crystal & space group & case & functional & remark & result \\
\hline
Li3VO4·8H2O & P1 & - & r2SCAN and r2SCAN+rVV10 & signs depend on the cell's orientation & clamped-ion electro-optic coefficient r$_{32}$ -0.71 pm/V; clamped-ion electro-optic coefficient r$_{43}$ -0.69 pm/V; clamped-ion electro-optic coefficient r$_{11}$ -0.65 pm/V; clamped-ion electro-optic coefficient r$_{22}$ 0.67 pm/V; clamped-ion electro-optic coefficient r$_{62}$ 0.49 pm/V; clamped-ion electro-optic coefficient r$_{21}$ 0.49 pm/V \\
trigonal ScTiSbO$_{6}$ & P$\bar{3}$1c, #163 & hole-type charge carriers & HSE06 + SOC & - & Seebeck coefficient S at T = 600 K and doping concentration 1e+18 cm⁻³ 822 μV K⁻¹; Seebeck coefficient S at T = 600 K and doping concentration 1e+19 cm⁻³ 624 μV K⁻¹; Seebeck coefficient S at T = 600 K and doping concentration 1e+20 cm⁻³ 426 μV K⁻¹; Seebeck coefficient S at T = 600 K and doping concentration 1e+21 cm⁻³ 234 μV K⁻¹ \\